DFT results

Calculations on Cd-doped tetragonal (P42/nmc) ZrO2 with Cd on 9.38% of cation sites and compensating vacancies on 4.69% of O sites (no applied stress, one SQS realization with cell contents Zr29Cd3O61) with LDA (remark: not checked against measurements; the tetragonal cell is distorted, and is tetragonal only on average) yield a pseudocubic lattice parameter, shortest axis of 5.048 angstrom, an intermediate pseudocubic lattice constant of 5.072 angstrom and a longest pseudocubic lattice constant of 5.081 angstrom.
Calculations on an N atom (in C12H31MoN4; bonded to H, C and Mo; accepting an H bond from O) of the adsorbed product of the step O-H* + Mo(NtBu)2(NMe2)2 → O-Mo(NtBu)(NHtBu)(NMe2)2* on α-cristobalite SiO2(101) with 4.9 single silanols per nm² (coverage 0.61 per nm²) with r2SCAN ΔSCF on r2SCAN+rVV10 geometries (remark: its lab check passed, but had no case like this; the product may have lower forms) yield a binding energy Eb of the nitrogen 1s level with respect to the vacuum level of the surface without adsorbates (calibrated to one measured line) of 403.02 eV.
Calculations on an isolated Ru atom dissolved in sp²-bonded a-BN (charge 0 e, most stable site in each amorphous cell, cell-averaged) with PBEsol on r2SCAN geometries (remark: not checked against measurements; the glass is a bond-switching model; the glass settled further in some cells; this method may prefer other sites) yield a solution energy with bulk ruthenium as the reference state of 2.47 eV and a solution energy relative to a free ruthenium atom of -5.30 eV.
Calculations on the reaction CHCH(CH)O* → CHCH(C)O* + H* on Ir(211) with harmonic transition-state theory on rev-vdW-DF2 (remark: this method missed its lab check on barriers) yield a log10 of the forward rate constant in s⁻¹ at 200 °C of 6.7, a log10 of the forward rate constant in s⁻¹ at 300 °C of 7.9, a log10 of the forward rate constant in s⁻¹ at 400 °C of 8.7 and a log10(k_rev/s⁻¹) at 300 °C, per site at unit coverages of 6.1.
Calculations on the reaction Si2H6(g) + H* → SiH3* + SiH4(g) (exchange with a surface group; the molecule's Si atom gives one of its own H atoms to the leaving group, and takes the surface's) at a surface Si atom on H-terminated Si(001)-(2×1) under +3.0% biaxial strain (cell cross-section 2.51 nm² parallel to the surface) with HSE06-D3(BJ)//r2SCAN+rVV10 (remark: not checked against measurements) yield an activation energy with respect to the adsorbed reactant of 1.86 eV, a TS energy vs. separated reactants of 1.30 eV, an Ea,rev (from adsorbed products) of 2.01 eV and a max(Ej − Ei) over all states i and later states j of the reaction path, including the desorbed state of 1.86 eV.
With harmonic transition-state theory on rev-vdW-DF2, we obtain for CH3C(O)2CHC(C)O* dissociation to CH3C(O)2CC(C)O* + H* at the (110) surface of molybdenum (remark: this method missed its lab check on barriers) a log10 of the forward rate constant in s⁻¹ at 200 °C of 0.7, a log10 of the forward rate constant in s⁻¹ at 300 °C of 2.9, a log10 of the forward rate constant in s⁻¹ at 400 °C of 4.5 and a log10(k_rev/s⁻¹) at 300 °C, per site at unit coverages of 3.7.
With RPBE//rev-vdW-DF2, we obtain for CF2CCHC(CF2)OH adsorbed on the Al-terminated θ-CuAl2(001) surface (remark: the same calculation in rev-vdW-DF2 missed its lab check; some starts fell apart, so it may be short-lived) an adsorption energy, with more negative values meaning stronger binding of -1.92 eV and a reaction energy of formation from gaseous H2O, CH4, HF and H2 of 10.39 eV.
Calculations on the gas-phase dissociative electron attachment e⁻ + AlH2(OH2) → AlH2⁻ + H2O with PBE0-D3(BJ)//ωB97X-D3(BJ) (remark: not checked against measurements) yield a 0 K thermochemical limit for the reaction of -0.37 eV.
With r2SCAN+rVV10//rev-vdW-DF2, we obtain for the TaBr2* + H* -> TaBr* + HBr* step on the Si-terminated TaSi2(10-12) slab (remark: the same calculation in rev-vdW-DF2 missed its lab check) an Ea relative to separately adsorbed reactants of 1.65 eV.
Calculations on CH3C(CH2)CH3* dissociation to CH3C(CH)CH3* + H* at the (111) surface of copper with harmonic transition-state theory on optB88-vdW//rev-vdW-DF2 (remark: the same calculation in rev-vdW-DF2 missed its lab check on barriers) yield a log10 of the forward rate constant in s⁻¹ at 200 °C of -3.1, a log10 of the forward rate constant in s⁻¹ at 300 °C of -0.3, a log10 of the forward rate constant in s⁻¹ at 400 °C of 1.6, a log10(k_rev/s⁻¹) at 300 °C, per site at unit coverages of 6.1 and a log10 of the reactive sticking probability at 300 °C of -11.3.
With B2GP-PLYP-D3(BJ)//ωB97X-D3(BJ), we obtain for the gas-phase ion-pair formation e⁻ + NMe2Pr → nPr⁺ (rearranged) + NMe2⁻ + e⁻ (parent molecule: N,N-dimethylpropylamine) (remark: not checked against measurements) a 0 K thermochemical limit for the reaction of 9.93 eV.
With DD-PBE0 on HSE06 geometries, we obtain for Ge on N's site in beta-Si3N4 (space group P63/m) (charge 0, spin 1/2, on the N site with 3 Si at a mean 1.73 Å, about C3h symmetry) (remark: this charge is never the stable one) a combined contribution of all germanium atoms to the net spin magnetisation of 0.54 electrons, a combined contribution of all nitrogen atoms to the net spin magnetisation of 0.34 electrons and a combined contribution of all silicon atoms to the net spin magnetisation of 0.12 electrons.
Calculations on the initial uptake of (cyclopentadienyl)tris(dimethylamido)hafnium after the inhibitor butylamine (100 Pa; a layer with a one-molecule gap in each cell wherever it stays) on clean Ru(0001) vs. amorphous HfO2 with 6.7 OH/nm² (at 10 Pa precursor) with transition-state theory on optB88-vdW//r2SCAN+rVV10 (no better than guessing on published processes) (remark: r2SCAN+rVV10 missed its lab check on sticking probabilities; first steps on ideal surfaces, not a film's selectivity; one patch of a glass that a learned potential made; this approach missed its lab check on selectivity; uptake on Ru(0001) may be too high) yield a log10 of the relative uptake rate on Ru(0001) versus HfO2 at 150 °C of 0.0.
Calculations on a pair of neutral Sn and Os atoms in vacuum (lowest electronic state obtained, classical binary collision, repulsive part of the potential only, energy in the centre-of-mass frame) with scalar-relativistic ωB97M-V (remark: not checked against measurements) yield a transport cross-section σtr at E = 100 eV of 5.59 Å², a transport cross-section σtr at E = 300 eV of 3.65 Å², a transport cross-section σtr at E = 1000 eV of 2.11 Å² and a transport cross-section σtr at E = 3000 eV of 1.19 Å².
Calculations on interstitial N at the Σ3 (112)[1-10] symmetric tilt grain boundary in L12 Al3Sc (0.61 solutes per nm² of boundary) with GGA-PBEsol (remark: not checked against measurements) yield a ΔE_seg, most stable site, referenced to the like site in bulk Al3Sc (negative for binding) of -0.88 eV.
With transition-state theory with Eckart tunneling on r2SCAN-D4//ωB97X-D3(BJ), we obtain for the gas-phase reaction Al(CH3)3 + cyclo[NHSiH2NHSiH2] → Al(cyclo[NSiH2NHSiH2])(CH3)2 + CH4 (second reactant: a molecular model of a silazane ring of two Si; surface modeled: silicon nitride) (remark: not checked against measurements; a structure keeps a stray imaginary mode) a log10 of the high-pressure-limit rate constant (cm³ molecule⁻¹ s⁻¹) at 100 °C of -13.4, a log10 of the high-pressure-limit rate constant (cm³ molecule⁻¹ s⁻¹) at 200 °C of -13.7, a log10 of the high-pressure-limit rate constant (cm³ molecule⁻¹ s⁻¹) at 300 °C of -13.9 and a log10 of the high-pressure-limit rate constant (cm³ molecule⁻¹ s⁻¹) at 400 °C of -13.9.
With r2SCAN-D4//ωB97X-D3(BJ), we obtain for the gas-phase dissociative ionization e⁻ + Si(OH)2(OEt)2 → Si(OH)(OEt)2 + OH⁺ + 2 e⁻ (remark: not checked against measurements) a 0 K thermochemical limit for the reaction of 18.62 eV.
Calculations on an O atom (neighbours Ga at 1.81 Å (which has 4 O), Ga at 1.86 Å (3 O), In at 2.14 Å (6 O); 3.06 Å from the defect) at an O vacancy (charge 0; the missing O was bonded to 1 Ga and 2 Zn; nearest metals Ga at 1.4 Å, Zn at 1.8 Å, Ga at 2.9 Å, Zn at 3.1 Å and Ga at 3.8 Å) in low-density amorphous InGaZnO4 (5.53 g/cm³) with LAK on r2SCAN geometries (remark: such values missed their lab check; a learned potential made the glass) yield a ¹⁷O quadrupolar coupling constant C_Q of 4.77 MHz and an asymmetry parameter η of the electric field gradient tensor of 0.57.
Calculations on the gas-phase dissociative ionization e⁻ + Ru(allyl)Cl(CO)3 → Ru(allyl)(CO)3 + Cl⁺ + 2 e⁻ with ωB97M-V//ωB97X-D3(BJ) (remark: not checked against measurements) yield a 0 K thermochemical limit for the reaction of 16.52 eV.
Calculations on defect complex of an oxygen vacancy and an added sulfur atom near the a-HfO2/a-InGaZn4O7 heterointerface (0.2 angstroms inside the HfO2 (amorphous) from interface 1) with r²SCAN (remark: one site in one model; the defect moves or rebonds away from this site; a lower structure may be missing; includes a wider rearrangement of the stack; not checked against measurements) yield a passivation reaction energy (negative if exothermic) exchanging atoms with orthorhombic S8 (Fermi level at mid-gap of amorphous InGaZn4O7) of 0.22 eV and a passivation reaction energy ΔE (reactant H2S, product H2, negative if exothermic), EF at amorphous InGaZn4O7 midgap of 0.50 eV.
With ωB97M-V/SMD//B3LYP-D4, we obtain for the aqueous cleavage of the Si-O bond of Si(CH3)2(CH2OC(O)(C(CH3)(=CH2)))-OCH3 by OH⁻ (3 additional explicit water molecules, 1 M etchant, associative mechanism) (remark: this method missed its lab check) a Δ‡G at 25 °C (greatest increase from the reactants or any preceding local minimum) of 51.5 kJ/mol, a log10 of the Eyring rate constant per bond (s⁻¹) at 25 °C and 1 M etchant of 3.8 and a log10 k_Eyring (second order, per bond, k in L mol⁻¹ s⁻¹, dilute limit, 25 °C) of 3.8.
With HSE06 (relaxed in HSE06), we obtain for interstitial Cl in amorphous In-Ga-Zn oxide (In:Ga:Zn = 1:4:1) (at a site where it rests at charge -1 as a chloride ion, with Cl bonded to Ga at 2.29 Å, Fermi level at the conduction band minimum, against ½Cl2) (remark: a learned potential made the glass; not checked against measurements; one site in one model) a defect formation energy E^f[X^q] for q = -1 of -0.71 eV.
Calculations on CH3CHCH2* → CH2CHCH2* + H* on Al/Rh-terminated RhAl(110) with rev-vdW-DF2 yield a carbon-hydrogen distance in the activated complex (bond being broken) of 1.55 angstrom, a ν_imag of the transition state (magnitude, slab frozen) of 877 1/cm, a q_Bader(ads) at the TS of -0.20 e and a ZPE correction to Ea,fwd of -0.15 eV.
With ωB97X-D3(BJ), we obtain for gaseous CoCp(CO)(N2) (name: carbonyl(cyclopentadienyl)(dinitrogen)cobalt) (remark: a ground state's spin is unsure) a minimum Co–C distance between central atom and ligand of 1.755 angstrom, a longest Co–C distance from the central atom to a ligand of 2.115 angstrom, a Co–N distance (center to ligand) of 1.817 angstrom, an angle between the Co–C bond and the Co–Cp centroid vector of 132 degrees, a C-Co-N bond angle of 96 degrees and a ∠(Cp_cent–Co–N) of 132 degrees.